harmonic transition-state theory on r²SCAN+rVV10//rev-vdW-DF2 gives the reaction Ru(cyclo[CCHCHCHCH])* → Ru* + cyclo[CCHCHCHCH]* on Ru/Si-terminated CsCl-type RuSi(110) precovered with 14.4 Si per nm² (simulation cell of 0.97 nm² in the surface plane) (remark: the same calculation in rev-vdW-DF2 missed its lab check on clean surfaces' barriers; the surface itself rearranges; the layer rearranges into a higher form than its reference, and a lower one may exist; an adsorbed state may be short-lived; only an estimate, as no saddle converged) a log₁₀ of the forward rate constant k$_f$ (s⁻¹) at 200 °C of -11.0, a log₁₀ of the forward rate constant k$_f$ (s⁻¹) at 300 °C of -6.6 and a log₁₀ of the forward rate constant k$_f$ (s⁻¹) at 400 °C of -3.6.
harmonic transition-state theory on rev-vdW-DF2 gives the surface reaction AlI$_3$(ads) → AlI$_2$(ads) + I(ads) on Al/Ni-terminated NiAl(110) initially covered with PF$_3$ at 3.2 per nm² (simulation cell of 0.94 nm² in the surface plane) (remark: this method missed its lab check on clean surfaces' barriers; it may split as it lands; the saddle has no imaginary mode on a rigid slab; the layer rearranges into a higher form than its reference, and a lower one may exist; an earlier saddle may be higher; may be too fast, as any rise to the separated fragments isn't counted) a log₁₀ of the forward rate constant k$_f$ (s⁻¹) at 200 °C of 11.7, a log₁₀ of the forward rate constant k$_f$ (s⁻¹) at 300 °C of 11.8 and a log₁₀ of the forward rate constant k$_f$ (s⁻¹) at 400 °C of 11.8.
harmonic transition-state theory on r²SCAN+rVV10//rev-vdW-DF2 gives the reaction Ti(CH3)2Cp2* → Ti(CH3)2(Cp)* + (Cp)* on Si/Ti-terminated Ti5Si3(0001) (remark: the same calculation in rev-vdW-DF2 missed its lab check on barriers; run without spin, with rev-vdW-DF2's change with spin added; the program warned about an electronic state; the path may rise further; only an estimate, as no saddle converged) a log₁₀ of the forward rate constant k$_f$ (s⁻¹) at 200 °C of 8.6, a log₁₀ of the forward rate constant k$_f$ (s⁻¹) at 300 °C of 9.3, a log₁₀ of the forward rate constant k$_f$ (s⁻¹) at 400 °C of 9.8, a log10(k$_{rev}$/s⁻¹) at 300 °C, per site at unit coverages of -12.9 and a log10 of the fraction of gas-phase collisions with the surface that lead to reaction at 300 °C of 0.0.
harmonic transition-state theory on optB88-vdW//rev-vdW-DF2 predicts that the dissociation of adsorbed SiH$_2$I$_2$ into adsorbed SiH$_2$I and I on Ni/Si-terminated NiSi(111) with 6.9 preadsorbed Cl atoms per nm² (simulation cell of 1.16 nm² in the surface plane) (remark: the same calculation in rev-vdW-DF2 missed its lab check on clean surfaces' barriers; it may split as it lands; the barrier may be too low, as DFT didn't follow the whole path) has a log₁₀ of the forward rate constant k$_f$ (s⁻¹) at 200 °C of -2.2, a log₁₀ of the forward rate constant k$_f$ (s⁻¹) at 300 °C of 0.4 and a log₁₀ of the forward rate constant k$_f$ (s⁻¹) at 400 °C of 2.2.
harmonic transition-state theory on r²SCAN+rVV10//rev-vdW-DF2 gives the reaction SiH3CH3* → CH3* + SiH3* on Co/Si-terminated CoSi(100) precovered with 1.9 (Cp) per nm² (1.56 nm² cell) (remark: the same calculation in rev-vdW-DF2 missed its lab check on clean surfaces' barriers; it may split as it lands; the slab's lower magnetic state isn't used) a log₁₀ of the forward rate constant k$_f$ (s⁻¹) at 200 °C of 0.3, a log₁₀ of the forward rate constant k$_f$ (s⁻¹) at 300 °C of 2.3 and a log₁₀ of the forward rate constant k$_f$ (s⁻¹) at 400 °C of 3.8.
harmonic transition-state theory on r²SCAN+rVV10//rev-vdW-DF2 gives the reaction Mo(CH2CHCH2)Cp(CO)2* → Mo(CH2CHCH2)Cp(CO)* + CO* on Mo(111) (remark: the same calculation in rev-vdW-DF2 missed its lab check on barriers) a log₁₀ of the forward rate constant k$_f$ (s⁻¹) at 200 °C of 9.0, a log₁₀ of the forward rate constant k$_f$ (s⁻¹) at 300 °C of 9.7, a log₁₀ of the forward rate constant k$_f$ (s⁻¹) at 400 °C of 10.3 and a log10 of the fraction of gas-phase collisions with the surface that lead to reaction at 300 °C of 0.0.
harmonic transition-state theory on optB88-vdW//rev-vdW-DF2 predicts that the reaction Rh(acac)(cod)* → Rh(cyclo[CH2CH2CHCHCH2CHCHCH])(acac)* + H* on Rh(111) precovered with 4.5 C2H5 per nm² (1.57 nm² cell, acac: acetylacetonate, cod: 1,5-cyclooctadiene) (remark: the same calculation in rev-vdW-DF2 missed its lab check on clean surfaces' barriers; may be too fast, as any rise to the separated fragments isn't counted) has a log₁₀ of the forward rate constant k$_f$ (s⁻¹) at 200 °C of 4.1, a log₁₀ of the forward rate constant k$_f$ (s⁻¹) at 300 °C of 5.6 and a log₁₀ of the forward rate constant k$_f$ (s⁻¹) at 400 °C of 6.7.
harmonic transition-state theory on rev-vdW-DF2 predicts that the reaction N2O* → NO* + N* on Ir(111) precovered with 2.9 PF3 per nm² (1.03 nm² cell) (remark: this method missed its lab check on clean surfaces' barriers; the barrier may be too high, as the path starts above the reactants' lowest state; the saddle has no imaginary mode on a rigid slab; an earlier saddle may be higher) has a log₁₀ of the forward rate constant k$_f$ (s⁻¹) at 200 °C of 8.0, a log₁₀ of the forward rate constant k$_f$ (s⁻¹) at 300 °C of 8.9, a log₁₀ of the forward rate constant k$_f$ (s⁻¹) at 400 °C of 9.5, a log10(k$_{rev}$/s⁻¹) at 300 °C, per site at unit coverages of -1.2 and a log10 of the reactive sticking coefficient at 300 °C, neglecting site blocking by the layer of -2.0.
harmonic transition-state theory on RPBE//rev-vdW-DF2 predicts that the decomposition of surface-bound Si$_2$H$_6$ to surface-bound SiH$_3$SiH$_2$ and H on Ru(10$\bar{1}$5) with 5.9 coadsorbed Si atoms per nm² (simulation cell of 1.35 nm² in the surface plane) (remark: an adsorbate has partly split; an adsorbed state may be short-lived; it may split as it lands) has a log₁₀ of the forward rate constant k$_f$ (s⁻¹) at 200 °C of 13.0, a log₁₀ of the forward rate constant k$_f$ (s⁻¹) at 300 °C of 13.1 and a log₁₀ of the forward rate constant k$_f$ (s⁻¹) at 400 °C of 13.1.
harmonic transition-state theory on rev-vdW-DF2 predicts that cyclo[CH(CH$_3$)CH$_2$CH$_2$CH$_2$CH$_2$]* → cyclo[C(CH$_3$)CH$_2$CH$_2$CH$_2$CH$_2$]* + H* on Hf/N-terminated HfN(100) (remark: this method missed its lab check on barriers) has a log₁₀ of the forward rate constant k$_f$ (s⁻¹) at 200 °C of -2.5, a log₁₀ of the forward rate constant k$_f$ (s⁻¹) at 300 °C of 0.0, a log₁₀ of the forward rate constant k$_f$ (s⁻¹) at 400 °C of 1.8, a log10(k$_{rev}$/s⁻¹) at 300 °C, per site at unit coverages of -1.8 and a log10 of the fraction of gas-phase collisions with the surface that lead to reaction at 300 °C of -11.6.
harmonic transition-state theory on r²SCAN+rVV10//rev-vdW-DF2 gives the reaction TiO(CH3CH(CH3)O)3* → Ti(CH3CH(CH3)O)3* + O* on N/Ti-terminated TiN(100) (remark: the same calculation in rev-vdW-DF2 missed its lab check on barriers) a log₁₀ of the forward rate constant k$_f$ (s⁻¹) at 200 °C of -15.1, a log₁₀ of the forward rate constant k$_f$ (s⁻¹) at 300 °C of -10.0 and a log₁₀ of the forward rate constant k$_f$ (s⁻¹) at 400 °C of -6.4.
harmonic transition-state theory on RPBE//rev-vdW-DF2 gives the dissociation of SiH$_2$I$_2$* into SiH$_2$I* and I* on the Si-terminated TaSi$_2$(10$\bar{1}$2) surface precovered with 11.8 Si atoms/nm² (simulation cell of 1.53 nm² in the surface plane) (remark: the reactant is unbound in this method, so this means little) a log₁₀ of the forward rate constant k$_f$ (s⁻¹) at 200 °C of 5.4, a log₁₀ of the forward rate constant k$_f$ (s⁻¹) at 300 °C of 6.7 and a log₁₀ of the forward rate constant k$_f$ (s⁻¹) at 400 °C of 7.5.
harmonic transition-state theory on r²SCAN+rVV10//rev-vdW-DF2 predicts that the elementary step Ni(cyclo[CCHCHCHCH])(ads) → Ni(ads) + cyclo[CCHCHCHCH](ads) on the Ni(111) surface (remark: the same calculation in rev-vdW-DF2 missed its lab check on barriers; an adsorbate's ring lies on the surface, and has nearly left its metal; the saddle has no imaginary mode on a rigid slab) has a log₁₀ of the forward rate constant k$_f$ (s⁻¹) at 200 °C of 4.3, a log₁₀ of the forward rate constant k$_f$ (s⁻¹) at 300 °C of 5.7 and a log₁₀ of the forward rate constant k$_f$ (s⁻¹) at 400 °C of 6.8.
harmonic transition-state theory on rev-vdW-DF2 gives the reaction Si2Cl6* → 2 SiCl3* on Ni-terminated δ-Ni2Si(100) (axes b < a < c) precovered with 3.8 CO per nm² (1.05 nm² cell) (remark: this method missed its lab check on clean surfaces' barriers; the layer rearranges into a higher form than its reference, and a lower one may exist; DFT didn't follow the whole path; may be too fast, as any rise to the separated fragments isn't counted) a log₁₀ of the forward rate constant k$_f$ (s⁻¹) at 200 °C of -0.4, a log₁₀ of the forward rate constant k$_f$ (s⁻¹) at 300 °C of 1.8, a log₁₀ of the forward rate constant k$_f$ (s⁻¹) at 400 °C of 3.4 and a log10 of the reactive sticking coefficient at 300 °C, neglecting site blocking by the layer of -10.0.
harmonic transition-state theory on optB88-vdW//rev-vdW-DF2 predicts that the reaction Ti(N(CH3)2)2(Cp)* → Ti(N(CH3)2)2* + (Cp)* on Si/Ti-terminated C54-TiSi2(131) (axes a < b < c) (remark: the same calculation in rev-vdW-DF2 missed its lab check on barriers) has a log₁₀ of the forward rate constant k$_f$ (s⁻¹) at 200 °C of -6.5, a log₁₀ of the forward rate constant k$_f$ (s⁻¹) at 300 °C of -3.0, a log₁₀ of the forward rate constant k$_f$ (s⁻¹) at 400 °C of -0.5 and a log10(k$_{rev}$/s⁻¹) at 300 °C, per site at unit coverages of -11.0.
harmonic transition-state theory on r²SCAN+rVV10//rev-vdW-DF2 gives the reaction Al(Me-amd)(C2H5)2* → Al(Me-amd)(C2H5)* + C2H5* on Al-terminated Ni2Al3(10-11) (Me-amd: N,N'-dimethylacetamidinate) (remark: the same calculation in rev-vdW-DF2 missed its lab check on barriers; further bonds break past the saddle) a log₁₀ of the forward rate constant k$_f$ (s⁻¹) at 200 °C of 5.8, a log₁₀ of the forward rate constant k$_f$ (s⁻¹) at 300 °C of 7.3, a log₁₀ of the forward rate constant k$_f$ (s⁻¹) at 400 °C of 8.3, a log10(k$_{rev}$/s⁻¹) at 300 °C, per site at unit coverages of -1.2 and a log10 of the fraction of gas-phase collisions with the surface that lead to reaction at 300 °C of 0.0.
harmonic transition-state theory on RPBE//rev-vdW-DF2 predicts that the dissociation of adsorbed CH$_3$C(CH)OH into adsorbed CH$_3$C(CH)O and H on the Al/Ru-terminated RuAl(110) surface has a log₁₀ of the forward rate constant k$_f$ (s⁻¹) at 200 °C of 7.9, a log₁₀ of the forward rate constant k$_f$ (s⁻¹) at 300 °C of 8.8, a log₁₀ of the forward rate constant k$_f$ (s⁻¹) at 400 °C of 9.4 and a log10(k$_{rev}$/s⁻¹) at 300 °C, per site at unit coverages of 0.7.
harmonic transition-state theory on r²SCAN+rVV10//rev-vdW-DF2 predicts that the reaction AlI3* → AlI2* + I* on Al/Cu-terminated η2-CuAl(001) (axes b < c < a) (remark: the same calculation in rev-vdW-DF2 missed its lab check on barriers) has a log₁₀ of the forward rate constant k$_f$ (s⁻¹) at 200 °C of 9.0, a log₁₀ of the forward rate constant k$_f$ (s⁻¹) at 300 °C of 9.7, a log₁₀ of the forward rate constant k$_f$ (s⁻¹) at 400 °C of 10.2, a log10(k$_{rev}$/s⁻¹) at 300 °C, per site at unit coverages of 9.3 and a log10 of the fraction of gas-phase collisions with the surface that lead to reaction at 300 °C of 0.0.
harmonic transition-state theory on rev-vdW-DF2 gives the reaction SiH3CH3* → CH3* + SiH3* on Si-terminated CoSi2(111) precovered with 16.1 Si per nm² (1.12 nm² cell) (remark: this method missed its lab check on clean surfaces' barriers) a log₁₀ of the forward rate constant k$_f$ (s⁻¹) at 200 °C of -4.5, a log₁₀ of the forward rate constant k$_f$ (s⁻¹) at 300 °C of -1.8, a log₁₀ of the forward rate constant k$_f$ (s⁻¹) at 400 °C of 0.1, a log10(k$_{rev}$/s⁻¹) at 300 °C, per site at unit coverages of -10.1 and a log10 of the fraction of gas-phase collisions with the surface that lead to reaction at 300 °C of -14.4.
harmonic transition-state theory on optB88-vdW//rev-vdW-DF2 predicts that the CH$_2$CH* → CH$_2$C* + H* step on the (101) face of Al/Cu-terminated θ-CuAl$_2$ (remark: the same calculation in rev-vdW-DF2 missed its lab check on barriers; the surface itself rearranges) has a log₁₀ of the forward rate constant k$_f$ (s⁻¹) at 200 °C of -2.4, a log₁₀ of the forward rate constant k$_f$ (s⁻¹) at 300 °C of 0.3, a log₁₀ of the forward rate constant k$_f$ (s⁻¹) at 400 °C of 2.2 and a log10(k$_{rev}$/s⁻¹) at 300 °C, per site at unit coverages of 3.8.
harmonic transition-state theory on rev-vdW-DF2 gives the reaction Pt(CH3)3(Cp)* + O* → Pt(CH3)3* + cyclo[CH(O)CHCHCHCH]* on Pt(111) (remark: this method missed its lab check on barriers; only an estimate, as no saddle converged) a log10 of the forward reaction rate per site in s⁻¹ at unit coverages and 200 °C of 8.0, a log10 of the forward reaction rate per site in s⁻¹ at unit coverages and 300 °C of 9.0, a log10 of the forward reaction rate per site in s⁻¹ at unit coverages and 400 °C of 9.7 and a log10(k$_{rev}$/s⁻¹) at 300 °C, per site at unit coverages of -9.3.
harmonic transition-state theory on rev-vdW-DF2 predicts that the reaction MoBr* + H* → Mo* + HBr* on Si-terminated hexagonal MoSi2(10-11) (remark: this method missed its lab check on barriers; the saddle is mainly another motion than the bond's breaking) has a log10 of the forward reaction rate per site in s⁻¹ at unit coverages and 200 °C of -11.8, a log10 of the forward reaction rate per site in s⁻¹ at unit coverages and 300 °C of -7.2, a log10 of the forward reaction rate per site in s⁻¹ at unit coverages and 400 °C of -4.0 and a log10(k$_{rev}$/s⁻¹) at 300 °C, per site at unit coverages of 11.6.
harmonic transition-state theory on RPBE//rev-vdW-DF2 predicts that the reaction SiH2I2* → SiH2I* + I* on Si-terminated NiSi2(111) precovered with 1.7 PF3 per nm² (1.15 nm² cell) (remark: an adsorbed state may be short-lived; only an estimate, as no saddle converged; the reactant is unbound in this method, so this means little) has a log₁₀ of the forward rate constant k$_f$ (s⁻¹) at 200 °C of 9.3, a log₁₀ of the forward rate constant k$_f$ (s⁻¹) at 300 °C of 9.9 and a log₁₀ of the forward rate constant k$_f$ (s⁻¹) at 400 °C of 10.3.
harmonic transition-state theory on optB88-vdW//rev-vdW-DF2 gives the reaction SiF3I* → SiF3* + I* on Si-terminated HfSi(210) (axes b < c < a) (remark: the same calculation in rev-vdW-DF2 missed its lab check on barriers) a log₁₀ of the forward rate constant k$_f$ (s⁻¹) at 200 °C of 10.6, a log₁₀ of the forward rate constant k$_f$ (s⁻¹) at 300 °C of 10.8, a log₁₀ of the forward rate constant k$_f$ (s⁻¹) at 400 °C of 11.0, a log10(k$_{rev}$/s⁻¹) at 300 °C, per site at unit coverages of -1.9 and a log10 of the fraction of gas-phase collisions with the surface that lead to reaction at 300 °C of 0.0.